Calculations on gaseous Mo(NtBu)(NMe2)2 (name: (tert-butylimido)bis(dimethylamido)molybdenum) with binary-encounter-Bethe (BEB) theory on G0W0 levels//ωB97X-D3(BJ) (remark: not checked against measurements; a ground state's spin is unsure) yield a total electron impact ionisation cross-section at 50 eV of 37.3 Å², a total electron impact ionisation cross-section at 70 eV of 39.0 Å², a total electron impact ionisation cross-section at 100 eV of 37.6 Å², a total electron impact ionisation cross-section at 200 eV of 29.5 Å², a total electron impact ionisation cross-section at 500 eV of 17.2 Å² and a total electron impact ionisation cross-section at 1000 eV of 10.4 Å².
With binary-encounter-Bethe (BEB) theory on G0W0 levels//ωB97X-D3(BJ), we obtain for gaseous Hf(MeCp)Me(OMe) (name: methoxo(methyl)(methylcyclopentadienyl)hafnium) (remark: not checked against measurements) a total electron impact ionisation cross-section at 50 eV of 28.0 Å², a total electron impact ionisation cross-section at 70 eV of 29.1 Å², a total electron impact ionisation cross-section at 100 eV of 28.0 Å², a total electron impact ionisation cross-section at 200 eV of 22.0 Å², a total electron impact ionisation cross-section at 500 eV of 12.8 Å² and a total electron impact ionisation cross-section at 1000 eV of 7.74 Å².
With binary-encounter-Bethe (BEB) theory on G0W0 levels//ωB97X-D3(BJ), we obtain for gaseous RhCp(N2) (name: (cyclopentadienyl)(dinitrogen)rhodium) (remark: not checked against measurements; a ground state's spin is unsure) a total electron impact ionisation cross-section at 50 eV of 21.9 Å², a total electron impact ionisation cross-section at 70 eV of 23.0 Å², a total electron impact ionisation cross-section at 100 eV of 22.4 Å², a total electron impact ionisation cross-section at 200 eV of 18.0 Å², a total electron impact ionisation cross-section at 500 eV of 10.7 Å² and a total electron impact ionisation cross-section at 1000 eV of 6.50 Å².
With binary-encounter-Bethe (BEB) theory on G0W0 levels//ωB97X-D3(BJ), we obtain for gaseous RhCp(NCMe) (name: (acetonitrile)(cyclopentadienyl)rhodium) (remark: not checked against measurements) a total electron impact ionisation cross-section at 50 eV of 24.8 Å², a total electron impact ionisation cross-section at 70 eV of 26.1 Å², a total electron impact ionisation cross-section at 100 eV of 25.4 Å², a total electron impact ionisation cross-section at 200 eV of 20.3 Å², a total electron impact ionisation cross-section at 500 eV of 12.0 Å² and a total electron impact ionisation cross-section at 1000 eV of 7.30 Å².
Calculations on gaseous Zr(O)H (name: hydridooxozirconium) with binary-encounter-Bethe (BEB) theory on G0W0 levels//ωB97X-D3(BJ) (remark: not checked against measurements) yield a total electron impact ionisation cross-section at 50 eV of 7.67 Å², a total electron impact ionisation cross-section at 70 eV of 7.87 Å², a total electron impact ionisation cross-section at 100 eV of 7.54 Å², a total electron impact ionisation cross-section at 200 eV of 5.95 Å², a total electron impact ionisation cross-section at 500 eV of 3.50 Å² and a total electron impact ionisation cross-section at 1000 eV of 2.13 Å².
With binary-encounter-Bethe (BEB) theory on G0W0 levels//ωB97X-D3(BJ), we obtain for gaseous HfEt(NMe2) (name: (dimethylamido)(ethyl)hafnium) (remark: not checked against measurements; the spin-orbit correction may lower a closed shell slightly too much) a total electron impact ionisation cross-section at 50 eV of 21.1 Å², a total electron impact ionisation cross-section at 70 eV of 21.6 Å², a total electron impact ionisation cross-section at 100 eV of 20.5 Å², a total electron impact ionisation cross-section at 200 eV of 15.7 Å², a total electron impact ionisation cross-section at 500 eV of 9.04 Å² and a total electron impact ionisation cross-section at 1000 eV of 5.43 Å².
Calculations on gaseous Hf(MeCp) (name: (methylcyclopentadienyl)hafnium) with binary-encounter-Bethe (BEB) theory on G0W0 levels//ωB97X-D3(BJ) (remark: not checked against measurements) yield a total electron impact ionisation cross-section at 50 eV of 21.7 Å², a total electron impact ionisation cross-section at 70 eV of 21.9 Å², a total electron impact ionisation cross-section at 100 eV of 20.6 Å², a total electron impact ionisation cross-section at 200 eV of 15.7 Å², a total electron impact ionisation cross-section at 500 eV of 8.98 Å² and a total electron impact ionisation cross-section at 1000 eV of 5.39 Å².
With binary-encounter-Bethe (BEB) theory on G0W0 levels//ωB97X-D3(BJ), we obtain for gaseous CaMe2 (name: dimethylcalcium) (remark: not checked against measurements) a total electron impact ionisation cross-section at 50 eV of 12.1 Å², a total electron impact ionisation cross-section at 70 eV of 12.0 Å², a total electron impact ionisation cross-section at 100 eV of 11.0 Å², a total electron impact ionisation cross-section at 200 eV of 8.14 Å², a total electron impact ionisation cross-section at 500 eV of 4.52 Å² and a total electron impact ionisation cross-section at 1000 eV of 2.68 Å².
Calculations on gaseous SnH2(iPr) (name: dihydrido(isopropyl)tin) with binary-encounter-Bethe (BEB) theory on G0W0 levels//ωB97X-D3(BJ) (remark: not checked against measurements) yield a total electron impact ionisation cross-section at 50 eV of 14.1 Å², a total electron impact ionisation cross-section at 70 eV of 14.4 Å², a total electron impact ionisation cross-section at 100 eV of 13.5 Å², a total electron impact ionisation cross-section at 200 eV of 10.2 Å², a total electron impact ionisation cross-section at 500 eV of 5.76 Å² and a total electron impact ionisation cross-section at 1000 eV of 3.44 Å².
With binary-encounter-Bethe (BEB) theory on G0W0 levels//ωB97X-D3(BJ), we obtain for gaseous Ir(MeCp)(C2H4) (name: (ethylene)(methylcyclopentadienyl)iridium) (remark: not checked against measurements) a total electron impact ionisation cross-section at 50 eV of 28.7 Å², a total electron impact ionisation cross-section at 70 eV of 29.7 Å², a total electron impact ionisation cross-section at 100 eV of 28.5 Å², a total electron impact ionisation cross-section at 200 eV of 22.3 Å², a total electron impact ionisation cross-section at 500 eV of 12.9 Å² and a total electron impact ionisation cross-section at 1000 eV of 7.81 Å².
With binary-encounter-Bethe (BEB) theory on G0W0 levels//ωB97X-D3(BJ), we obtain for gaseous Rh(hfac)(cod) (name: (1,5-cyclooctadiene)(hexafluoroacetylacetonato)rhodium) (remark: not checked against measurements) a total electron impact ionisation cross-section at 50 eV of 41.3 Å², a total electron impact ionisation cross-section at 70 eV of 45.3 Å², a total electron impact ionisation cross-section at 100 eV of 45.6 Å², a total electron impact ionisation cross-section at 200 eV of 38.3 Å², a total electron impact ionisation cross-section at 500 eV of 23.6 Å² and a total electron impact ionisation cross-section at 1000 eV of 14.6 Å².